LDA gives SrMg2Zn2 (space group C2/m) a formation energy of -0.14 eV atom⁻¹. LDA predicts that trigonal Zr₃C₂ (space group P-3m1) has a N(E) within ~0.2 eV of E_F of 0.469 states/eV per atom. PET-OMat-S (machine-learned potential) gives Mg2NbO3 (space group C2/m) a volume per atom of 10.4 Å³ per atom. optB88-vdW gives orthorhombic GaIn₂BSb₂P₂ (space group Pmm2) (remark: doubtful: it includes the strain energy of another functional's geometry) a formation energy of 0.09 eV atom⁻¹.